Simulation summary

At the RPBE + transition-state theory with r2SCAN vibrations level, CuAl (C2/m) (0.2 at.% excess Cu, cell with β = 125°) (remark: the same calculation in r2SCAN missed its lab check on diffusion in compounds; leaves out a mechanism that could be faster; a lower path may exist) shows an Ea of the net-transport (non-tracer) diffusivity of Al along a at 300 °C of 1.44 eV, a log10 of the mass-transport (non-tracer) diffusion coefficient of Al along the a axis in cm²/s at 100 °C of -21.5, a log10 of the mass-transport (non-tracer) diffusion coefficient of Al along the a axis in cm²/s at 300 °C of -14.6 and a log10 of the mass-transport (non-tracer) diffusion coefficient of Al along the a axis in cm²/s at 400 °C of -12.8.
According to PBEsol + transition-state theory with r2SCAN vibrations, Al2La (Fd-3m, #227) (La-rich by 0.2 at.%) (remark: the same calculation in r2SCAN missed its lab check on diffusion in compounds; a lower path may exist) has an activation energy for net-transport (not tracer) diffusion of Al at 300 °C of 1.69 eV, a log10 of the mass-transport (non-tracer) diffusion coefficient of Al in cm²/s at 100 °C of -25.8, a log10 of the mass-transport (non-tracer) diffusion coefficient of Al in cm²/s at 300 °C of -17.8 and a log10 of the mass-transport (non-tracer) diffusion coefficient of Al in cm²/s at 400 °C of -15.6.